First-principles data

SnIn2Ir2RuY3 in #38 by r2SCAN (remark: metallic, and in good metals electrons carry most of the heat) => ratio of bulk to shear moduli (K/G) 3.42, v_l 4.13 km s⁻¹, S-wave velocity V_S 1.89 km s⁻¹, Debye sound velocity v_D 2.13 km s⁻¹, Debye characteristic temperature 230 K, lower limit of lattice thermal conductivity 0.58 W/m·K
Al3IrY10 in #194 by r2SCAN (remark: metallic, and in good metals electrons carry most of the heat) => ratio of bulk to shear moduli (K/G) 2.48, v_l 4.14 km s⁻¹, S-wave velocity V_S 2.12 km s⁻¹, Debye sound velocity v_D 2.38 km s⁻¹, Debye characteristic temperature 234 K, lower limit of lattice thermal conductivity 0.51 W/m·K
Pt5Mn in #12 by r2SCAN (remark: metallic, and in good metals electrons carry most of the heat) => ratio of bulk to shear moduli (K/G) 3.07, v_l 4.25 km s⁻¹, S-wave velocity V_S 2.02 km s⁻¹, Debye sound velocity v_D 2.27 km s⁻¹, Debye characteristic temperature 274 K, lower limit of lattice thermal conductivity 0.75 W/m·K
L11 CuNi in #166 by r2SCAN (remark: metallic, and in good metals electrons carry most of the heat) => ratio of bulk to shear moduli (K/G) 2.39, v_l 5.69 km s⁻¹, S-wave velocity V_S 2.95 km s⁻¹, Debye sound velocity v_D 3.30 km s⁻¹, Debye characteristic temperature 443 K, lower limit of lattice thermal conductivity 1.3 W/m·K
ordered SrHf0.5Zr0.5O3 in #225 by r2SCAN => ratio of bulk to shear moduli (K/G) 1.67, v_l 6.94 km s⁻¹, S-wave velocity V_S 4.00 km s⁻¹, Debye sound velocity v_D 4.44 km s⁻¹, Debye characteristic temperature 547 K, lower limit of lattice thermal conductivity 1.4 W/m·K
Nb14S5 in Pnma by r2SCAN (remark: metallic, and in good metals electrons carry most of the heat) => ratio of bulk to shear moduli (K/G) 2.22, v_l 6.36 km s⁻¹, S-wave velocity V_S 3.37 km s⁻¹, Debye sound velocity v_D 3.77 km s⁻¹, Debye characteristic temperature 441 K, lower limit of lattice thermal conductivity 1.1 W/m·K
WMoRh in I4mm by r2SCAN (remark: metallic, and in good metals electrons carry most of the heat) => ratio of bulk to shear moduli (K/G) 4.22, v_l 5.26 km s⁻¹, S-wave velocity V_S 2.23 km s⁻¹, Debye sound velocity v_D 2.52 km s⁻¹, Debye characteristic temperature 304 K, lower limit of lattice thermal conductivity 0.89 W/m·K
InMgCaBa in #216 by r2SCAN (remark: metallic, and in good metals electrons carry most of the heat) => ratio of bulk to shear moduli (K/G) 1.65, v_l 3.51 km s⁻¹, S-wave velocity V_S 2.03 km s⁻¹, Debye sound velocity v_D 2.26 km s⁻¹, Debye characteristic temperature 207 K, lower limit of lattice thermal conductivity 0.40 W/m·K
Mn4SiO7TeBr2 in #11 by r²SCAN+U+rVV10 => ratio of bulk to shear moduli (K/G) 3.22, v_l 4.48 km s⁻¹, S-wave velocity V_S 2.10 km s⁻¹, Debye sound velocity v_D 2.36 km s⁻¹, Debye characteristic temperature 284 K, lower limit of lattice thermal conductivity 0.79 W/m·K
W2Nb4Ta3 in #12 by r2SCAN (remark: metallic, and in good metals electrons carry most of the heat) => ratio of bulk to shear moduli (K/G) 4.02, v_l 4.53 km s⁻¹, S-wave velocity V_S 1.96 km s⁻¹, Debye sound velocity v_D 2.21 km s⁻¹, Debye characteristic temperature 254 K, lower limit of lattice thermal conductivity 0.70 W/m·K
PbSeO4 in P21/c by r2SCAN => ratio of bulk to shear moduli (K/G) 2.41, v_l 3.72 km s⁻¹, S-wave velocity V_S 1.92 km s⁻¹, Debye sound velocity v_D 2.15 km s⁻¹, Debye characteristic temperature 259 K, lower limit of lattice thermal conductivity 0.69 W/m·K
IrZnGa4 in I4/mcm by r2SCAN (remark: metallic, and in good metals electrons carry most of the heat) => ratio of bulk to shear moduli (K/G) 4.23, v_l 3.95 km s⁻¹, S-wave velocity V_S 1.67 km s⁻¹, Debye sound velocity v_D 1.89 km s⁻¹, Debye characteristic temperature 222 K, lower limit of lattice thermal conductivity 0.63 W/m·K
MnBa5N5 in #12 by r2SCAN => ratio of bulk to shear moduli (K/G) 2.06, v_l 3.48 km s⁻¹, S-wave velocity V_S 1.89 km s⁻¹, Debye sound velocity v_D 2.11 km s⁻¹, Debye characteristic temperature 216 K, lower limit of lattice thermal conductivity 0.48 W/m·K
Rh2Ca3Sr2 in #12 by r2SCAN (remark: metallic, and in good metals electrons carry most of the heat) => ratio of bulk to shear moduli (K/G) 2.00, v_l 3.58 km s⁻¹, S-wave velocity V_S 1.96 km s⁻¹, Debye sound velocity v_D 2.19 km s⁻¹, Debye characteristic temperature 209 K, lower limit of lattice thermal conductivity 0.43 W/m·K
Zn4AuZr5 in #123 by r2SCAN (remark: metallic, and in good metals electrons carry most of the heat) => ratio of bulk to shear moduli (K/G) 2.84, v_l 4.64 km s⁻¹, S-wave velocity V_S 2.27 km s⁻¹, Debye sound velocity v_D 2.55 km s⁻¹, Debye characteristic temperature 286 K, lower limit of lattice thermal conductivity 0.73 W/m·K
CuSrP2O7 in #14 by r2SCAN => ratio of bulk to shear moduli (K/G) 1.86, v_l 5.66 km s⁻¹, S-wave velocity V_S 3.16 km s⁻¹, Debye sound velocity v_D 3.52 km s⁻¹, Debye characteristic temperature 453 K, lower limit of lattice thermal conductivity 1.2 W/m·K
ZnTaTi2 in #123 by r2SCAN (remark: metallic, and in good metals electrons carry most of the heat) => ratio of bulk to shear moduli (K/G) 2.79, v_l 4.58 km s⁻¹, S-wave velocity V_S 2.26 km s⁻¹, Debye sound velocity v_D 2.53 km s⁻¹, Debye characteristic temperature 295 K, lower limit of lattice thermal conductivity 0.77 W/m·K
Ti4GeC2Se in P-6m2 by r2SCAN (remark: metallic, and in good metals electrons carry most of the heat) => ratio of bulk to shear moduli (K/G) 1.39, v_l 7.56 km s⁻¹, S-wave velocity V_S 4.58 km s⁻¹, Debye sound velocity v_D 5.06 km s⁻¹, Debye characteristic temperature 635 K, lower limit of lattice thermal conductivity 1.6 W/m·K
MnB2H8 in #118 by r2SCAN => ratio of bulk to shear moduli (K/G) 3.14, v_l 5.38 km s⁻¹, S-wave velocity V_S 2.54 km s⁻¹, Debye sound velocity v_D 2.86 km s⁻¹, Debye characteristic temperature 421 K, lower limit of lattice thermal conductivity 1.4 W/m·K
ordered BaMg0.75Zn0.25 in #123 by r2SCAN (remark: metallic, and in good metals electrons carry most of the heat) => ratio of bulk to shear moduli (K/G) 1.49, v_l 3.07 km s⁻¹, S-wave velocity V_S 1.83 km s⁻¹, Debye sound velocity v_D 2.02 km s⁻¹, Debye characteristic temperature 176 K, lower limit of lattice thermal conductivity 0.32 W/m·K
Al2CaSe2S2 in #66 by r2SCAN => ratio of bulk to shear moduli (K/G) 1.84, v_l 4.72 km s⁻¹, S-wave velocity V_S 2.65 km s⁻¹, Debye sound velocity v_D 2.95 km s⁻¹, Debye characteristic temperature 306 K, lower limit of lattice thermal conductivity 0.68 W/m·K
Co3Pd in I4/mmm by r2SCAN (remark: metallic, and in good metals electrons carry most of the heat) => ratio of bulk to shear moduli (K/G) 2.41, v_l 5.58 km s⁻¹, S-wave velocity V_S 2.88 km s⁻¹, Debye sound velocity v_D 3.23 km s⁻¹, Debye characteristic temperature 419 K, lower limit of lattice thermal conductivity 1.2 W/m·K
FeRb3S3 in #14 by r²SCAN+rVV10 => ratio of bulk to shear moduli (K/G) 2.22, v_l 3.21 km s⁻¹, S-wave velocity V_S 1.70 km s⁻¹, Debye sound velocity v_D 1.90 km s⁻¹, Debye characteristic temperature 183 K, lower limit of lattice thermal conductivity 0.38 W/m·K
PbBa3O4 in #12 by r2SCAN => ratio of bulk to shear moduli (K/G) 2.26, v_l 3.69 km s⁻¹, S-wave velocity V_S 1.95 km s⁻¹, Debye sound velocity v_D 2.18 km s⁻¹, Debye characteristic temperature 236 K, lower limit of lattice thermal conductivity 0.56 W/m·K